Computed values

crystal; symmetry; system; theory; remark; result
the reaction Ru(PhEt)(chd)(g) → Ru(s) + PhEt(g) + C6H6(g) + H2(g); -; PhEt: ethylbenzene, chd: 1,3-cyclohexadiene; optB88-vdW//rev-vdW-DF2; this method missed its lab check, putting depositions too far uphill; "electronic reaction energy -1.11 eV; reaction free energy with each gas at 1 bar (200 °C) -2.79 eV; reaction free energy with each gas at 1 bar (300 °C) -3.09 eV; reaction free energy with each gas at 1 bar (400 °C) -3.39 eV"
hafnium zirconium oxide HfZrO4; Cmmm, orthorhombic; silicon incorporated on the oxygen sublattice (Si_O), on the 4g site with 1 Hf + 2 Zr neighbours at a mean 2.10 Å; r²SCAN; this charge state isn't settled; "distance from the Si atom to its nearest neighbour, Hf (charge -4) 2.48 Å; displacement of the Si atom from the lattice site (charge -4) 1.41 Å"
low quartz (SiO2); -; gold incorporated on the silicon sublattice (Au_Si), charge -2, spin 1/2, about C1 symmetry, nucleus: O with 2 Si at 1.59 to 1.64 Å, 4.73 Å from the atom with the most spin; r2SCAN on HSE06 geometries; -; "quadrupole coupling eQVzz/h of ¹⁷O -5.08 MHz; net spin on the atom (in its Voronoi cell) 0.007 electrons"
WF2 adsorbate on the silicon-terminated (112) face of tetragonal-phase WSi2; -; -; rev-vdW-DF2; "this method missed its lab check; some starts fell apart, so it may be short-lived"; formation energy (against W(s), HF(g) and H2(g)) -1.27 eV
surface step Ir(PF3)(ads) → Ir(ads) + PF3(ads) on IrAl(110) with mixed Al/Ir termination; -; -; harmonic transition-state theory on optB88-vdW//rev-vdW-DF2; "the same calculation in rev-vdW-DF2 missed its lab check on barriers; no saddle, as the path falls straight to the products"; "log10 of the forward rate constant in s⁻¹ (200 °C) 0.4; log10 of the forward rate constant in s⁻¹ (300 °C) 2.4; log10 of the forward rate constant in s⁻¹ (400 °C) 3.9; log10 of the backward rate constant in s⁻¹ (300 °C, per site at unit coverages) 3.3"
SiH2(NHtBu)2 adsorbed on hydroxylated anatase TiO2(001), with 4.7 terminal OH per nm²; -; coverage 0.39 per nm², intact; HSE06-D3//r2SCAN+rVV10; "not checked against measurements; the real surface's reconstruction is left out; at best metastable, as a reacted form is lower in r2SCAN+rVV10"; adsorption energy (negative if bound) -1.32 eV
gas-phase dissociative ionization e⁻ + SiMe2(OiPr) → SiMe2⁺ + OiPr + 2 e⁻; -; -; ωB97M-V//ωB97X-D3(BJ); not checked against measurements; thermochemical threshold energy at 0 K 11.42 eV
the gas-phase reaction WOF4(NH2Me) → WOF4 + MeNH2; -; -; CCSD(T)//PBE0-D3(BJ); -; bond dissociation enthalpy at 298 K 121.6 kJ/mol
the gas-phase protolysis RuCp2 + HCl → RuCpCl + CpH; -; -; ωB97X-D3(BJ); -; "activation entropy at 298 K and 1 bar (from separated reactants, singlet path) -123.1 J/(mol K); zero-point contribution to the activation enthalpy (from separated reactants, singlet path) 6.8 kJ/mol"
Ni5Al3; Cmmm; interstitial Al, with the a axis shorter than b; GGA-PBEsol; "the same calculation in r2SCAN missed its lab check on diffusion in compounds; its lowest form is Al on Ni's site plus Ni interstitial; a lower path may exist"; "migration barrier counted from the lowest metastable state on its path (along b) 0.47 eV; saddle-point energy relative to the unreconstructed defect (along b) 1.08 eV; migration barrier (along c) 1.52 eV; activation energy of diffusion, formation plus migration (along c, stoichiometric crystal at 300 °C) 5.46 eV; migration barrier counted from the lowest metastable state on its path (along c) 0.47 eV; saddle-point energy relative to the unreconstructed defect (along c) 1.08 eV"
4H-SiC; P63mc, hexagonal; indium incorporated on the silicon sublattice (In_Si), 4H polytype, hexagonal (h) Si site, charge -1, no free-carrier scattering, 1e20 defects/cm³; PBEsol (partly with r2SCAN force constants) + T-matrix and Boltzmann transport; "the same calculation in r2SCAN missed its lab check on dopants that give free carriers; the defect's scattering is probably a little low; from a small supercell, whose images affect the defect strongly"; "lattice thermal conductivity at 300 K (perpendicular to c) 164 W/(m K); lattice thermal conductivity at 300 K (along c) 144 W/(m K)"
Σ5 (210)[001] symmetric tilt grain boundary in fcc Cu; -; pulled along its normal at 0 K with the lateral lattice held, 30-site bicrystal 3.6 Å across at its narrowest with boundaries 12 Å apart, 450 eV cutoff; GGA-PBEsol; "not checked against measurements; usually a few % past an instability"; ideal tensile strength (the highest normal stress) 21.4 GPa
nitrided SiO2/Si(001); -; "N atom (bonded to 3 Si at 1.74 to 1.79 Å; 3.2 Å from the defect's centre; 2.1 Å into the amorphous SiO2 from the interface) at a Si dangling bond (backed by three Si, a centre of the Pb family) (charge -1; 1.0 Å into the Si from the interface) in a stack"; HSE; one small model of the interface; intrinsic-atomic-orbital (IAO) charge of N (ground state) -1.10 e
Sb-substituted 4H-SiC (P63mc, 2.08% of C atoms replaced, dopant density 1.0×10²¹ cm⁻³); -; periodic array of neutral dopants, site beside 4 Si (hexagonal), at the undoped r2SCAN lattice, site symmetry 3m, no spin-orbit coupling; TASK on r2SCAN geometries; "not checked against measurements; another form is close in energy, and other methods may prefer it"; "shift of the valence band edge on doping (aligned at the host's cores) 0.290 eV; spectral weight kept by the valence band edge 60 %; share of the valence band edge on Sb 22 %; shift of the conduction band edge on doping (aligned at the host's cores) -0.131 eV; spectral weight kept by the conduction band edge 97 %; share of the conduction band edge on Sb 3.6 %"
V_O+H complex in a-InZnO with In:Zn = 1:1; -; -; HSE; "a learned potential made the glass; not checked against measurements; only 9 of 21 sites gave a value; in r2SCAN it would probably ionise first at some sites"; standard deviation over sites of the lowest single-hop barrier (charge +1, H moves among the metals) 0.50 eV
NO/CoSi(100), Co/Si-terminated surface; -; 1.17 nm² cell; rev-vdW-DF2; the surface itself rearranges; "work function (10.2 per nm²) 5.46 eV; mean Bader charge per adsorbate (10.2 per nm²) -0.58 e"
an O vacancy holding one H in amorphous In-Ga-Zn oxide (In:Ga:Zn = 1:3:6); -; charge +1, with H bonded to Ga at 1.60 Å, Zn at 2.22 Å, and 2.63 Å from the nearest O; r²SCAN; "a learned potential made the glass; this method's wavenumbers just missed their lab check"; "highest harmonic wavenumber of H 1750 cm-1; Bader charge of H -0.44 e"
amorphous-phase HfO2; -; one Ne atom, at one cell's lowest site, centred 2.07 Å from the nearest atom of the undisturbed glass, closest contact Ne to O 2.30 Å; PBE0-D3(BJ) on r2SCAN+rVV10 geometries; "not checked against measurements; a learned potential made the glass"; solution energy (from the free gas, negative if bound) 0.85 eV
a-Si3N4 slab terminated by NH2 (4.3 nm⁻²) and NH (4.3 nm⁻²); -; "(1-ethyl-1,4-cyclohexadiene)(ethylbenzene)ruthenium adsorbed on a full inhibitor layer of acetic acid (bound by AcOH + NH2* → C2H3O2* + NH3; 4.3 per nm²), 1.16 nm² cell"; transition-state theory on rev-vdW-DF2//r2SCAN+rVV10; "not checked against measurements; crowded by its periodic images; one patch of a glass that a learned potential made; the slab has a lower form; with estimated vibrations"; "Arrhenius activation energy of molecular desorption (250 °C) 0.72 eV; log10 of the rate constant of molecular desorption in s⁻¹ (150 °C) 10.5; log10 of the rate constant of molecular desorption in s⁻¹ (250 °C) 12.1"
Al2O3 on GaN(0001); -; "O atom (bonded to 2 Al at 1.81 to 1.90 Å and 1 Ga at 1.87 Å; 2.7 Å from the defect's centre; 0.8 Å into the amorphous Al2O3 from the interface at the Ga face (0001) of GaN) at an O vacancy (charge 0; 0.8 Å into the amorphous Al2O3 from the interface at the Ga face (0001) of GaN) in a stack"; HSE06 ΔSCF; "atoms' shifts narrowly missed their lab check; one small model of the interface; the glass has partly ordered"; core-level O 1s binding-energy shift (relative to the mean line inside the amorphous Al2O3 without the defect) -0.84 eV
zirconium silicide Zr2Si; I4/mcm, tetragonal; -; PBEsol + defect scattering theory; "not checked against measurements; this defect holds the excess only below a site fraction of about 2e-09 at 400 °C"; residual resistivity per at.% of excess Zr (dilute limit, with Si vacancy as the compensating defect) 20.0 μΩ cm
amorphous InGaZnO4 film surface with an areal OH density of 6.9/nm²; -; "tetrakis(dimethylamido)hafnium adsorbed on a full inhibitor layer of butanethiol (bound by BuSH + OH* → C4H9S* + H2O; 5.2 per nm²), 1.16 nm² cell"; HSE06-D3(BJ)//r2SCAN+rVV10; "not checked against measurements; one patch of a glass that a learned potential made; the slab has a lower form"; molecular adsorption energy (negative if bound) -0.73 eV
(2×1)-reconstructed Si(100) surface with one H per dimer atom, to which 0.8 HCl per nm² are then added; -; recoil ejection of H from the surface, kick along the outward normal to the H atom, which has 1 H-Si bond to the surface and lies 0.49 Å below the highest atom, 1.18 nm² cell at 0 K; RPBE on r2SCAN geometries; the same calculation in r2SCAN missed its lab check on differences between elements' cohesive energies; frozen-atom removal energy (to take neutral H far away with every atom frozen) 3.35 eV
a-InGaZnO (In:Ga:Zn = 5:1:3); -; O atom (of those within 4 Å) whose 1s level changes most at an O vacancy holding two H (charge 0); HSE06 on r2SCAN geometries; "such values missed their lab check; a learned potential made the glass; some sites include a lasting rearrangement of the glass"; "size of the quadrupole coupling C_Q of ¹⁷O (mean over 4 sites) 3.01 MHz; size of the quadrupole coupling C_Q of ¹⁷O (lowest of 4 sites) 1.82 MHz; size of the quadrupole coupling C_Q of ¹⁷O (highest of 4 sites) 4.93 MHz; scatter (1σ) of the size of the quadrupole coupling C_Q of ¹⁷O (over 4 sites) 1.46 MHz"